Within MS1, Bi substituting for Ti (site 2 of 2) in TiAl3 (I4/mmm) (25% Bi) is found to have a density of electronic states g(E) within roughly 0.4 eV on either side of the Fermi level of 0.349 states/eV per atom. A neutral vacant Ta site in Ta₂MoCo₉ (P-3m1, trigonal) (36-site supercell) was studied in r2SCAN (remark: doubtful: the average over energy may be far from the value at the Fermi level itself, and can even change the other way), where its density of electronic states g(E) within roughly 0.4 eV on either side of the Fermi level equals 0.997 states/eV per atom. Within PBEsol, a Zn dopant on a Sn site (4-fold site) in La₂Pd₄Sn₃Ge (C222, orthorhombic) (substituted fraction x = 1/9) is found to have a density of electronic states g(E) within roughly 0.4 eV on either side of the Fermi level of 0.581 states/eV per atom. Within GAM, a neutral vacant Si site (site 3 of 3) in ScNiSi₃ (Cmmm, orthorhombic) (50-site supercell) is found to have a density of electronic states g(E) within roughly 0.4 eV on either side of the Fermi level of 0.299 states/eV per atom.